Task: estimate the PBEsol on r2SCAN+rVV10 geometries result for a perovskite SrZrO3 supercell of 8 formula units with 1 Zr replaced by Ga and another 1 by Ta (lowest-energy config. found, stress = 0, SG P-1, pseudocubic a ≤ b ≤ c) (remark: not checked against measurements).
Answer: mean Born effective charge of Sr along a 2.53 e, mean Born effective charge of Sr along b 2.54 e, mean Born effective charge of Sr along c 2.49 e, mean Born effective charge of Zr along a 5.88 e, mean Born effective charge of Zr along b 5.88 e and mean Born effective charge of Zr along c 5.96 e

Q: What does r²SCAN give for an O atom (bonded to 1 In and 2 Zn; 3.74 Å from the defect) at an O vacancy with one H 3.6 Å away (charge -1; as H on metal; the missing O was bonded to 1 In, 2 Ga and 1 Zn; the metals nearest to the vacant site are Ga at 1.3 Å, In at 1.7 Å, Zn at 2.7 Å, Ga at 3.1 Å and Zn at 3.3 Å) in amorphous In-Ga-Zn-O (In:Ga:Zn = 2:1:3) (remark: such values missed their lab check; a learned potential made the glass; metals trap two of the electrons, and in HSE06 such forms are almost never as stable as charge +1)?
A: The quadrupole coupling C_Q of ¹⁷O is 4.67 MHz and the field-gradient asymmetry η is 0.21.

Q: What does rev-vdW-DF2 give for a single Sc-for-Al substitution 4.1 Å under the mixed Al–Co termination of CoAl(110)?
A: The height of Sc above the clean surface's top atoms is -4.08 Å, the displacement of Sc from the lattice site is 0.04 Å, the distance from Sc to the nearest Co is 2.51 Å, the distance from Sc to the nearest Al is 2.85 Å, the Bader charge of Sc is 1.26 e and the largest displacement of a host atom is 0.11 Å.

Q: What does HSE give for C on B's site next to O on N's site in BN (F-43m) (charge -1, spin 1/2, about Cs symmetry, nucleus: N with 4 B at 1.52 to 1.57 Å, 3.53 Å from the atom with the most spin, mean of 2 alike)?
A: The net p spin on the atom (in its PAW sphere) is 0.005 electrons.

Q: What does LAK ΔSCF on r2SCAN geometries give for a Zn atom (with a share of the trapped electrons; neighbours O at 1.90, 2.01 and 2.46 Å; nearest metal Ga at 2.36 Å; 2.55 Å from the defect) at interstitial H (charge -1; as a hydroxyl; nearest metals Ga at 2.4 Å, Zn at 2.5 Å, Zn at 2.6 Å, Zn at 2.6 Å and Ga at 2.7 Å) in amorphous Ga-Zn mixed oxide with a molar Ga-to-Zn ratio of 2:1 (remark: not checked against measurements; a learned potential made the glass; metals trap two of the electrons; includes a lasting rearrangement of the glass; without the cell's charged background, about 0.2 eV higher per unit of positive charge)?
A: The core-level Zn 2p binding-energy shift (relative to its element's mean in the defect-free film) is -0.03 eV.

Task: estimate the r2SCAN+rVV10 result for a single C adatom on Ag(110) (remark: the adatom is metastable, as it's lower once it enters or rearranges the surface).
Answer: distance to the nearest Ag atom (at its lowest site) 2.17 Å, height above the clean surface's outermost atom (at its lowest site) 0.50 Å, Bader charge (at its lowest site) -0.70 e and magnitude of its Hirshfeld spin moment (at its lowest site) 0.00 μB

Task: estimate the r²SCAN result for the hafnium–hafnium complex (Hf(Si)–Hf(Si)) in alpha-quartz SiO2 (P3_221) (most stable geometry for each charge state) (remark: the supercell may bias an open shell's anisotropy; not checked against measurements).
Answer: lowest principal value of the elastic dipole (positive if it expands the crystal) (charge -1, Fermi level at the valence band top) 5.4 eV, middle principal value of the elastic dipole (positive if it expands the crystal) (charge -1, Fermi level at the valence band top) 10.4 eV and highest principal value of the elastic dipole (positive if it expands the crystal) (charge -1, Fermi level at the valence band top) 17.3 eV

Task: estimate the DD-r2SCAN result for an osmium-on-tin substitution (Os(Sn)) in rutile SnO2 (P4_2/mnm) (total magnetic moment 3 μB for q = +1 and 2 μB for q = 0).
Answer: mass-weighted displacement ΔQ between the charge states (+1/0) 1.46 amu^½ Å and largest displacement of an atom between the charge states (+1/0) 0.07 Å